With r2SCAN+rVV10, we obtain for layered hexagonal phase of GaN with an indium cation fraction of 16.7%, constrained to stay flat (lattice-matched in plane to wurtzite (0001), biaxially strained by -3%, one SQS supercell (Ga₄₀In₈N₄₈)) (remark: not checked against measurements) an energy above the wurtzite film of 665.2 meV per formula unit.

With RPBE//r2SCAN+rVV10, we obtain for the reaction HF(g) → HF(surface, split or whole) on initially pristine α-Al₂O₃(1-102) with HF adsorbed at 1.6 nm⁻² (surface area of 1.22 nm² per cell) (remark: not checked against measurements) a mean differential reaction energy over the range from zero to this coverage of -1.76 eV and an average ΔE of reaction over the coverage range from 0.8 per nm² to the present coverage of -1.78 eV.

With r2SCAN+rVV10, we obtain for one Ag adatom on pseudomorphic 2 ML Ag/Mo(110) (remark: not checked against measurements; probably depends on the cell's size; the added element's arrangement is assumed) an adatom migration barrier for hopping in the most favorable direction of 0.242 eV.

Calculations on titanium substituting for silicon with added hydrogen close to the interface between Si₄O₅N₂ and Si(001) (in the silicon, 3.1 Å away from interface 1) with DFT-HSE06 (remark: one site in one model; not checked against measurements) yield a binding energy with respect to the hydrogen interstitial 5.5 Å deep in the silicon (positive when bound) for a Fermi level in the middle of the silicon band gap of 1.14 eV and a binding energy with respect to the hydrogen interstitial 5.5 Å deep in the silicon (positive when bound) for a Fermi level at the silicon conduction band edge of 1.05 eV.

With DFT-HSE06, we obtain for the (Ta_W + Cl_Se) complex in 2H-tungsten diselenide [P6₃/mmc] (2H polytype, at the measured lattice, charge 0, Cs symmetry, atom: the defect's Cl, with 2 W and 1 Ta as neighbours) a largest wavenumber from the one-atom partial Hessian (rest of the lattice frozen) of 289 cm-1.

Calculations on the (Hᵢ + Li_Ga) complex in beta-gallium oxide (charge +1, spin 1, on the Ga site with 4 O at a mean 1.84 Å, about Cs symmetry, nucleus: Ga with 6 O at 1.93 to 2.07 Å, 2.0 Å from the atom with the most spin, mean of 2 alike) with DFT-HSE06 (remark: the isotropic part lacks core polarization) yield an A_iso(⁶⁹Ga) of -29.3 MHz and a Ga-69 dipolar hyperfine constant A_dip (A∥ = A_iso + 2A_dip) of -0.25 MHz.

Calculations on Ir on In's site in bixbyite In2O3 [Ia-3] (on the In site with 6 O neighbours at a mean 2.18 Å, net spin 2 μB at charge +2 and 1 μB at charge +1) with DD-r2SCAN (remark: such values missed their lab check) yield an E_rel (q = +2, from the q = +1 geometry) of 0.76 eV, a S (q = +2, from the q = +1 geometry) of 16, an effective phonon energy at charge +2, +2/+1 configuration coordinate of 41 meV, an E_rel (q = +1, from the q = +2 geometry) of 0.86 eV, a S (q = +1, from the q = +2 geometry) of 18 and an effective phonon energy at charge +1, +2/+1 configuration coordinate of 42 meV.

Calculations on the reaction AlH(Me-amd)* → Al(Me-amd)* + H* on Al-terminated NiAl(100) (Me-amd: N,N'-dimethylacetamidinate) with r2SCAN+rVV10//rev-vdW-DF2 (remark: this method puts whole depositions too far uphill) yield a reaction energy at infinite separation of the adsorbed species of -0.13 eV.

Calculations on Ta on Hf's site next to Zr on Hf's site in HfO2 [Pca21] (charge 0, spin 1/2, about C1 symmetry, nucleus: Hf with 7 O at 2.04 to 2.24 Å, 3.5 Å from the atom with the most spin) with r2SCAN on HSE06 geometries (remark: hardly checked against measurements for such a metal; the electron may be partly the host's own; the isotropic part lacks core polarization) yield an isotropic component of the ¹⁷⁷Hf hyperfine tensor of 8.49 MHz and a ¹⁷⁷Hf anisotropic hyperfine parameter b (A∥ = a + 2b) of 0.24 MHz.

With r2SCAN+rVV10, we obtain for a free-standing (-111) film of 3 cation layers cut from monoclinic (P21/c) ZrO2 (with 4 H2O taken up on each face per 44 Å² cell) (remark: not checked against measurements; some molecules are loosely bound and turn easily; sensitive to the arrangement of H) an absolute vacuum-level difference between the two surfaces of 0.05 eV and an IE shift vs. bare film (from bulk Ev, avg. of both faces) of -1.54 eV.

With r2SCAN ΔSCF on r2SCAN+rVV10 geometries, we obtain for an F atom (bonded to S; F-S 1.69 Å; one of 2 alike) of intact adsorbed SF4 on clean Cu(111) surface (surface coverage 1.14 nm⁻²) (remark: its lab check passed, but had no case like this) a F 1s binding energy (referenced to the Fermi level, calibrated to one measured line) of 685.01 eV.

Calculations on the reaction Ir(MeCp)(chd)* → Ir(cyclo[C(CH2)CHCHCHCH])(chd)* + H* on Ir(211) precovered with 1.6 (MeCp) per nm² (1.82 nm² cell, chd: 1,3-cyclohexadiene) with optB88-vdW//rev-vdW-DF2 (remark: the same calculation in rev-vdW-DF2 missed its lab check on clean surfaces' barriers; an adsorbate's ring lies on the surface, and has nearly left its metal) yield an activation barrier relative to the adsorbed reactant of 0.80 eV.